According to RPBE ΔSCF on r²SCAN+rVV10 geometries, a surface Ta atom (bonded to 5 N, and to C of the adsorbate; 0.5 Å below the adsorbate-free surface's top heavy atom; one of 2 alike) beside reacted InMe3 (split into CH3In (on Ta) and 2 × CH3 (on Ta)) on clean, distorted cubic TaN(100) surface (adsorbed at a surface density of 0.65 × 10¹⁴ per cm²) (remark: its lab check passed, but had no case like this; the thin slab distorts; the surface is metastable, as it has a lower form; the slab is probably too thin, so it may be 0.4 eV off; other products may be lower) has a Ta 4f7/2 BE shift from the substrate signal of -0.24 eV.